Computed values

At the MACE-MPA-0 (machine-learned potential) level, ScLuO3 [R-3] shows a relative energy vs. R32 ordering of -6.053 meV atom⁻¹.